Computed values

According to Boltzmann equation in r2SCAN, CuGa₂AsTe₂ (I4̄m2, #119) has a share of the lattice thermal conductivity that is tunnelling between modes at 300 K by the Boltzmann equation in r2SCAN of 0.50 %, a ratio of the best direction's lattice thermal conductivity to the worst's at 300 K by the Boltzmann equation in r2SCAN of 1.68, a lattice thermal conductivity in its worst direction at 300 K by the Boltzmann equation in r2SCAN of 9.12 W/(m K), a mean width of the phonons, as a share of their frequency, in r2SCAN at 300 K of 0.7 % and a mean lattice thermal conductivity at 300 K by the Boltzmann equation in r2SCAN of 13.26 W/(m K).

According to Boltzmann equation in r2SCAN, SrZrSe₃ (Pnma, #62) has a share of the lattice thermal conductivity that is tunnelling between modes at 300 K by the Boltzmann equation in r2SCAN of 15.64 %, a ratio of the best direction's lattice thermal conductivity to the worst's at 300 K by the Boltzmann equation in r2SCAN of 2.94, a lattice thermal conductivity in its worst direction at 300 K by the Boltzmann equation in r2SCAN of 0.84 W/(m K), a mean width of the phonons, as a share of their frequency, in r2SCAN at 300 K of 2.6 % and a mean lattice thermal conductivity in r2SCAN at 300 K of 1.43 W/(m K).

At the Boltzmann equation in r2SCAN level, ZnAl₂O₄ spinel shows a share of the lattice thermal conductivity that is tunnelling between modes at 300 K by the Boltzmann equation in r2SCAN of 3.31 %, a ratio of the best direction's lattice thermal conductivity to the worst's at 300 K by the Boltzmann equation in r2SCAN of 1.00, a lattice thermal conductivity in its worst direction at 300 K by the Boltzmann equation in r2SCAN of 29.18 W/(m K), a mean width of the phonons, as a share of their frequency, at 300 K by the Boltzmann equation in r2SCAN of 0.79 % and a mean lattice thermal conductivity in r2SCAN at 300 K of 29.2 W/(m K). Measurements on it find a thermal conductivity of 27.3 W/(m K) (ceramic, 97.0% dense, xenon flash).

At the Boltzmann equation in r2SCAN level, triclinic BiNbO₄ shows a share of the lattice thermal conductivity that is tunnelling between modes at 300 K by the Boltzmann equation in r2SCAN of 32.81 %, a ratio of the best direction's lattice thermal conductivity to the worst's at 300 K by the Boltzmann equation in r2SCAN of 1.22, a lattice thermal conductivity in r2SCAN at 300 K in the worst direction of 1.69 W/(m K), a mean width of the phonons, as a share of their frequency, at 300 K by the Boltzmann equation in r2SCAN of 4.24 % and a mean lattice thermal conductivity at 300 K by the Boltzmann equation in r2SCAN of 1.87 W/(m K).

At the Boltzmann equation in r2SCAN level, stannite Cu2HgGeTe4 (I-42m) shows a share of the lattice thermal conductivity that is tunnelling between modes at 300 K by the Boltzmann equation in r2SCAN of 2.57 % and a mean width of the phonons, as a share of their frequency, in r2SCAN at 300 K of 2.3 %.

At the Boltzmann equation in r2SCAN level, Cu2InAlS4 (I-4) shows a share of the lattice thermal conductivity that is tunnelling between modes at 300 K by the Boltzmann equation in r2SCAN of 2.00 %, a ratio of the best direction's lattice thermal conductivity to the worst's at 300 K by the Boltzmann equation in r2SCAN of 1.09, a lattice thermal conductivity in r2SCAN at 300 K in the worst direction of 6.00 W/(m K), a mean width of the phonons, as a share of their frequency, at 300 K by the Boltzmann equation in r2SCAN of 3.60 % and a mean lattice thermal conductivity at 300 K by the Boltzmann equation in r2SCAN of 6.34 W/(m K).

At the Boltzmann equation in r2SCAN level, MgSnAsP (I212121) shows a share of the lattice thermal conductivity that is tunnelling between modes at 300 K by the Boltzmann equation in r2SCAN of 0.58 %, a ratio of the best direction's lattice thermal conductivity to the worst's at 300 K by the Boltzmann equation in r2SCAN of 1.08, a lattice thermal conductivity in its worst direction at 300 K by the Boltzmann equation in r2SCAN of 12.81 W/(m K), a mean width of the phonons, as a share of their frequency, at 300 K by the Boltzmann equation in r2SCAN of 0.79 % and a mean lattice thermal conductivity in r2SCAN at 300 K of 13.36 W/(m K).

At the Boltzmann equation in r2SCAN level, zircon-type ZrSiO₄ shows a share of the lattice thermal conductivity that is tunnelling between modes at 300 K by the Boltzmann equation in r2SCAN of 1.66 %, a ratio of the best direction's lattice thermal conductivity to the worst's at 300 K by the Boltzmann equation in r2SCAN of 1.20, a lattice thermal conductivity in its worst direction at 300 K by the Boltzmann equation in r2SCAN of 20.20 W/(m K), a mean width of the phonons, as a share of their frequency, at 300 K by the Boltzmann equation in r2SCAN of 0.89 % and a mean lattice thermal conductivity in r2SCAN at 300 K of 21.52 W/(m K). Measurements on it find a thermal conductivity of 5.02 W/(m K) (zircon, ceramic, 298 K).

At the Boltzmann equation in r2SCAN level, pyrochlore Y2Ge2O7 (Fd-3m) shows a share of the lattice thermal conductivity that is tunnelling between modes at 300 K by the Boltzmann equation in r2SCAN of 7.67 %, a ratio of the best direction's lattice thermal conductivity to the worst's at 300 K by the Boltzmann equation in r2SCAN of 1.00, a lattice thermal conductivity in its worst direction at 300 K by the Boltzmann equation in r2SCAN of 7.61 W/(m K), a mean width of the phonons, as a share of their frequency, at 300 K by the Boltzmann equation in r2SCAN of 2.30 % and a mean lattice thermal conductivity in r2SCAN at 300 K of 7.61 W/(m K).

According to Boltzmann equation in r2SCAN+rVV10, HfSe₃ (P2₁/m, #11) has a share of the lattice thermal conductivity that is tunnelling between modes at 300 K by the Boltzmann equation in r2SCAN of 2.26 %, a ratio of the best direction's lattice thermal conductivity to the worst's at 300 K by the Boltzmann equation in r2SCAN of 9.35, a lattice thermal conductivity in its worst direction at 300 K by the Boltzmann equation in r2SCAN of 0.86 W/(m K), a mean width of the phonons, as a share of their frequency, at 300 K by the Boltzmann equation in r2SCAN of 2.17 % and a mean lattice thermal conductivity in r2SCAN with dispersion forces at 300 K of 4.4 W/(m K).

At the Boltzmann equation in r2SCAN+rVV10 level, Mg₂In₂SeS₄ (P3̄m1, #164) shows a share of the lattice thermal conductivity that is tunnelling between modes at 300 K by the Boltzmann equation in r2SCAN of 2.46 %, a ratio of the best direction's lattice thermal conductivity to the worst's at 300 K by the Boltzmann equation in r2SCAN of 5.61, a lattice thermal conductivity in its worst direction at 300 K by the Boltzmann equation in r2SCAN of 1.61 W/(m K), a mean width of the phonons, as a share of their frequency, at 300 K by the Boltzmann equation in r2SCAN of 2.27 % and a mean lattice thermal conductivity in r2SCAN (with dispersion forces for layers and chains) at 300 K of 6.56 W/(m K).

At the Boltzmann equation in r2SCAN+rVV10 level, NaSb3O4Br2 (Amm2) shows a share of the lattice thermal conductivity that is tunnelling between modes at 300 K by the Boltzmann equation in r2SCAN of 11.39 %, a ratio of the best direction's lattice thermal conductivity to the worst's at 300 K by the Boltzmann equation in r2SCAN of 2.73, a lattice thermal conductivity in its worst direction at 300 K by the Boltzmann equation in r2SCAN of 1.32 W/(m K), a mean width of the phonons, as a share of their frequency, at 300 K by the Boltzmann equation in r2SCAN of 4.51 % and a mean lattice thermal conductivity at 300 K by the Boltzmann equation in r2SCAN of 2.79 W/(m K).

According to Boltzmann equation in r2SCAN+rVV10, chalcopyrite CdSnP₂ (I4̄2d, #122) has a share of the lattice thermal conductivity that is tunnelling between modes at 300 K by the Boltzmann equation in r2SCAN of 0.60 %, a ratio of the best direction's lattice thermal conductivity to the worst's at 300 K by the Boltzmann equation in r2SCAN of 1.02, a lattice thermal conductivity in its worst direction at 300 K by the Boltzmann equation in r2SCAN of 16.71 W/(m K), a mean width of the phonons, as a share of their frequency, at 300 K by the Boltzmann equation in r2SCAN of 0.48 % and a mean lattice thermal conductivity at 300 K by the Boltzmann equation in r2SCAN of 16.80 W/(m K). Measurements on it find a thermal conductivity of 14 W/(m K) (chalcopyrite, 300 K).

According to Boltzmann equation in r2SCAN+rVV10, KSb2Se4 (P-1) has a share of the lattice thermal conductivity that is tunnelling between modes at 300 K by the Boltzmann equation in r2SCAN of 27.56 %, a ratio of the best direction's lattice thermal conductivity to the worst's at 300 K by the Boltzmann equation in r2SCAN of 2.08, a lattice thermal conductivity in its worst direction at 300 K by the Boltzmann equation in r2SCAN of 0.40 W/(m K), a mean width of the phonons, as a share of their frequency, at 300 K by the Boltzmann equation in r2SCAN of 4.96 % and a mean lattice thermal conductivity at 300 K by the Boltzmann equation in r2SCAN of 0.63 W/(m K).

According to Boltzmann equation in r2SCAN, SrZrGeO₅ (C2/c, #15) has a share of the lattice thermal conductivity that is tunnelling between modes at 300 K by the Boltzmann equation in r2SCAN of 21.86 %, a ratio of the best direction's lattice thermal conductivity to the worst's at 300 K by the Boltzmann equation in r2SCAN of 1.59, a lattice thermal conductivity in its worst direction at 300 K by the Boltzmann equation in r2SCAN of 1.94 W/(m K), a mean width of the phonons, as a share of their frequency, in r2SCAN at 300 K of 4.3 % and a mean lattice thermal conductivity at 300 K by the Boltzmann equation in r2SCAN of 2.37 W/(m K).

According to Boltzmann equation in r2SCAN+rVV10, Ba₂MnSe₃ (Pnma, #62) has a share of the lattice thermal conductivity that is tunnelling between modes at 300 K by the Boltzmann equation in r2SCAN of 7.36 % and a mean width of the phonons, as a share of their frequency, at 300 K by the Boltzmann equation in r2SCAN of 1.26 %.